First-principles data

Calculations on YTaBr5Cl3 [P1] with r2SCAN+rVV10 (remark: doubtful: it includes the strain energy of another functional's geometry) yield an excess enthalpy over a mechanical mixture of P2 YTaCl8 and P2 YTaBr8 of 2.292 meV per atom.
With r2SCAN+D4, we obtain for the (010) face of Cd3SeTe2 [Imm2] (20.6 Å thick layer) (remark: doubtful: it includes the strain energy of another functional's geometry) a surface energy of 0.34 J m⁻².
Calculations on a nanosheet of ordered W0.5Mo0.5Te2 [Pmmn] (layer number N = 1) with HSE06@PBE yield an ionization potential (IP) of 4.87 eV.
Calculations on N substituting for Se in BiSb3SeTe5 [R3m] (1 in 4) with PBE+D3(BJ) yield a calculated largest energy gap near the Fermi level of 0.292 eV and a calculated energy gap between occupied and unoccupied states of 0.000 eV.
Calculations on the (111) face of Mn3Ge (manganese germanide) [Pm-3m] (10.4 Å thick layer) with revPBE yield an electronic DOS in a window of about ±0.2 eV centered on the Fermi energy of 1.152 states/eV per atom, a degree of spin polarisation around E_F of 9.55 % and a max. atomic spin moment m_s of 2.174 Bohr magnetons.
Calculations on a substitutional Ca dopant in Zr (zirconium) [Cmcm] (doped with 3.12% calcium and biaxially strained by -1.5% in the (10-10) plane) with PBE yield a cell parameter a of 3.174 Å, a b of 5.715 Å, a lattice constant c of 5.096 Å, a doped-site bond distance d_avg, averaged over the 12 nearest neighbours of 3.250 Å and a volume change per atom of 0.476 %.
Calculations on a Zn-for-Rh substitution in Rh-Al compound RhAl3 [P4/mmm] (site fraction 1/8) with SevenNet-0 (machine-learned potential) yield a ΔE_sub of 2.52 eV.
Calculations on the (100) face of ordered InP0.4Sb0.6 [Imm2] (4.4 Å thick layer) with r2SCAN yield a conduction band minimum below the vacuum level of 3.59 eV.
With PET-MAD-S 1.6 (machine-learned potential), we obtain for Mo substituting for Nb in K2NbBiO6 [Fm-3m] (1 in 4) a ΔE_sub of 2.45 eV.
With vdW-DF-C09, we obtain for ordered SrCaSn0.75Ge0.25 [Pm] an excess enthalpy over a mechanical mixture of Pnma SrCaSn and Pnma SrCaGe of 5.154 meV per atom.
With PBE, we obtain for the (010) face of Sr2HfO4 (strontium hafnium oxide) [Pbam] (10.3 Å thick layer) an ionization potential (IP) of 4.36 eV.
Calculations on the (11-20) face of TiSiC2 [P3m1] (4.9 Å thick layer) with RPBE yield an ionization potential (IP) of 4.11 eV.
Calculations on a neutral In-on-As antisite in zinc-blende InAs [F-43m] (32-atom cell, As-rich) with PBEsol (remark: doubtful: it includes the strain energy of another functional's geometry) yield a formation energy of 2.48 eV.
Calculations on α-manganese(II) sulfate with r2SCAN+rVV10 yield a calculated largest energy gap near the Fermi level of 2.547 eV and a calculated energy gap between occupied and unoccupied states of 2.547 eV.
Calculations on F substituting for O in Cu2O [Pn-3m] (1 in 8) with PBE yield a ΔE_sub of 1.10 eV.
Calculations on the Co-Cu compound CoCu [P-6m2] with PBE yield a cell parameter a of 2.497 Å, a lattice constant c of 4.271 Å, a calculated density of 8.819 g/cm³, an average distance from each atom to its closest neighbor of 2.497 Å and a minimum nearest-neighbour distance of 2.497 Å.